{"formula": "USb", "sg": "R-3m", "xc": "DFT-PBE", "maximum local magnetic moment [Bohr magnetons]": 2.37, "spontaneous magnetization [T]": 0.00, "abs((N_↑ − N_↓)/(N_↑ + N_↓)) at EF [%]": 0.0, "E(lowest non-FM order) − E(FM) [meV per magnetic atom]": -7, "experimental value": "USb (NaCl type, Fm-3m): ordered moment 2.82 μB (for U, extrapolated to 0 K, neutron diffraction)"}
{"formula": "BaSr2Bi2", "sg": "P-3m1", "xc": "DFT-r2SCAN", "V/N [Å3/atom]": 44.8}
{"formula": "PdPtSe₂", "sg": "P4₂/m", "xc": "DFT-r2SCAN", "ρ_calc [g/cc]": 9.57, "formation energy with respect to competing phases [meV/atom]": 9, "cohesive energy per atom [eV per atom]": 4.09, "DOS at the Fermi level [per eV per atom]": 0.02}
{"formula": "ordered KI₀.₈Br₀.₂", "sg": "Immm", "xc": "r2SCAN+rVV10", "ρ_calc [g/cc]": 3.14, "formation energy with respect to competing phases [meV/atom]": 6, "cohesive energy per atom [eV per atom]": 2.94}